Computed values

Crystal	Symmetry	System	Method	Remark	net spin magnetic moment per cell [μB]	Highest spin moment of any atom [μB]
pyrite-type PbO<sub>2</sub>	-	Co<sub>Pb</sub> center, substituted fraction x = 1/8	HSE03	doubtful	1	1.157
Rb<sub>2</sub>ZnGeSe<sub>4</sub>	#121	P<sub>Se</sub> center, substituted fraction x = 1/16	r2SCAN	-	1	0.442